DFT results

At the r²SCAN level, SrLaIn2 (P4/mmm, tetragonal) shows a G-modulus of 21.5 GPa, a tensile modulus of 55.0 GPa, a transverse contraction ratio of 0.28, a calculated density of 5.90 g/cm3, an incompressibility K of 41.0 GPa and a universal elastic anisotropy index of 2.3.
According to r²SCAN, MnCoRuSb (F-43m) has an average Bader volume per Mn atom of 10.7 Å^3, an average Bader volume per Co atom of 12.2 Å^3, an average Bader volume per Ru atom of 17.1 Å^3 and an average Bader volume per Sb atom of 17.2 Å^3.